Calculated properties

Within r2SCAN, a neutral Na vacancy (site 2 of 2) in Na2ZnGeO4 (Pc) (32-atom cell, from the pure elements) is found to have an E_f of 4.82 eV. Within HSE06+D3(BJ), an In dopant on a Nb site (InNb) (site 2 of 2) in NbSe2 (No. 194) (1 out of 12) is found to have a DOS within ~0.4 eV of EF of 0.488 states/eV per atom. Within r2SCAN, a neutral Cu antisite on the Pt site (CuPt) (next to 8 Al and 2 Ir) in Al8CuIrPt2 (No. 21) (36-atom supercell, elemental reference states) is found to have an E_f of 1.22 eV. The (100) surface of TaVSi (P4/nmm) (8.8 Å film) was studied in PBEsol, where its WF equals 4.45 eV. A Nb dopant on a Hf site (NbHf) in HfPd4Sc3 (No. 166) (1 out of 4) was studied in HSE06, where its substitution energy E_sub equals 1.65 eV. MgNiO3 (R-3) was studied in HSE06, where its volume per atom equals 9.2 Å³ per atom. A Mg dopant on a Hf site (MgHf) in monoclinic HfO2 (No. 14) (with 25% magnesium) was studied in EV93, where its theoretical largest gap near EF equals 3.983 eV and its theoretical HOMO-LUMO gap equals 0.000 eV. As measured, undoped HfO2 (monoclinic, P21/c) has a band gap of 6.0 eV (approximate). a Cl5Cs2IrO(001) slab (No. 63) (8.6 Å thick layer) was studied in HISS, where its electron affinity (EA) equals 4.43 eV. An As dopant on a Ge site (AsGe) (site 3 of 3) in Co6Ge6Zr (No. 71) (1 out of 12) was studied in r2SCAN, where its substitution energy E_sub equals 0.05 eV. A neutral Se vacancy defect (VSe) in Cd6SSe2Te3 (No. 115) (24-atom supercell, elemental reference states) was studied in r2SCAN+D4, where its E_f equals 2.78 eV. Within r2SCAN, florenskyite (FePTi) is found to have a volume per atom of 12.1 Å³ per atom. Within MACE-MPA-0 (machine-learned potential), Fe3In (No. 194) is found to have a G_VRH of 38.49 GPa, a Young's modulus (Voigt–Reuss–Hill average) of 103.2 GPa, an elastic modulus C11 of 151.0 GPa, an elastic modulus C12 of 85.81 GPa, an elastic modulus C13 of 73.11 GPa and an elastic modulus C33 of 212.3 GPa. BiS2Sb5Te7 (No. 1) was studied in rVV10, where its a-axis lattice constant equals 4.312 Å, its unit-cell parameter b equals 10.41 Å and its unit-cell parameter c equals 11.41 Å. Within LDA, an AsBa2GeN(010) slab (No. 11) (4.2 Å thick layer) is found to have an electron affinity (EA) of 2.18 eV. Li substituting for Cu in LaYPdCu (F-43m) (1 in 8) was studied in optPBE-vdW, where its DOS within ~0.4 eV of EF equals 0.808 states/eV per atom. an Au2CuSc3(110) slab (No. 123) (11.7 Å thick layer) was studied in r2SCAN+rVV10+SOC, where its WF equals 3.79 eV. The (100) surface of PtZn3 (Pmmn) (6.5 Å film) was studied in PBEsol (remark: doubtful), where its WF equals 4.76 eV. The (10-11) surface of YNi6Ge6 (P6/mmm) (3.8 Å film) was studied in PBEsol, where its WF equals 4.69 eV. A Ti dopant on a Cr site (TiCr) (site 2 of 2) in Cr4MgS8 (No. 166) (1 out of 8) was studied in r2SCAN, where its DOS within ~0.4 eV of EF equals 0.365 states/eV per atom, its spin polarisation of the electronic states near the Fermi level equals 80.64 %, its total spin moment per cell equals 18.03 Bohr magnetons and its max. atomic spin moment ms equals 2.821 Bohr magnetons. Within r2SCAN, an Al4Fe5Si(110) slab (No. 123) (6.0 Å thick layer) (remark: doubtful) is found to have a WF of 4.63 eV. A neutral S antisite on the Se site (SSe) (site 2 of 2) in Pb7S3Se4 (No. 12) (42-atom supercell, elemental reference states) was studied in MS-PBEl (remark: doubtful: it includes the strain energy of another functional's geometry), where its E_f equals 0.09 eV. A neutral Ta vacancy defect (VTa) in AsFeTa (No. 62) (24 atoms per supercell) was studied in MS1, where its DOS within ~0.4 eV of EF equals 0.619 states/eV per atom. An As dopant on a Se site (AsSe) in AgAlSe4Sn (No. 82) (1 out of 20) was studied in PBEsol, where its total spin moment per cell equals 1 Bohr magnetons and its max. atomic spin moment ms equals 0.298 Bohr magnetons. The (10-10) surface of Ru5Co (R32) (5.3 Å film) was studied in PBEsol (remark: doubtful), where its WF equals 4.61 eV.